DFT results

[r2SCAN, for the best-conducting or the mean polarisation] rhombohedral Ba₂GaPd (space group R3m) (remark: above a zero of ε1 at 0.79 eV that is too damped to count): Epl of the lowest plasmon mode (best-conducting or average polarization) = 6.09 eV
[r2SCAN, for the best-conducting or the mean polarisation] cubic Au₃Te₄Ti (space group P4̄3m) (remark: above a zero of ε1 at 0.87 eV that is too damped to count): Epl of the lowest plasmon mode (best-conducting or average polarization) = 14.61 eV